Calculated properties

Q: What does HSE06-D3(BJ)//r2SCAN+rVV10 with a ωB97M-V cluster correction give for the etch step (*O)2SiF2 + HF(g) → (*O)SiF3 + *OH (HF breaking the Si-O back bond, with a neighbouring group of the surface as the proton's relay; once the site has reacted with 1 HF) on α-cristobalite SiO₂(101) with 4.9 NH₂ per 100 Å² (in-plane cell area of 1.63 nm²) (remark: not checked against measurements; the surface is metastable, as it has a lower form)?
A: The energy of adsorption before reaction (negative = favourable) is -0.55 eV and the reaction energy ΔEr (product relative to isolated reactants) is -0.43 eV.